DFT results

1. K2PdSb2 (Cmcm, orthorhombic): r²SCAN+rVV10 formation energy -0.57 eV/atom
2. SrCaPd2In4 (Amm2, orthorhombic): r2SCAN formation energy -0.70 eV/atom
3. RbKFeBr4 (P-1, triclinic): r²SCAN+U+rVV10 formation energy -1.50 eV/atom
4. Ba2TeBr2F (Ibam, orthorhombic): r²SCAN+rVV10 formation energy -2.67 eV/atom
5. FeCo3 (C2/m, monoclinic): r2SCAN formation energy -0.10 eV/atom
6. La2Ru2In (C2/c): r2SCAN formation energy -0.38 eV/atom
7. HfZrTiNi2Pd2As4 (Pm, monoclinic): r2SCAN formation energy -0.83 eV/atom
8. KAtCl4 (I4/mcm, tetragonal): r²SCAN+rVV10 formation energy -1.16 eV/atom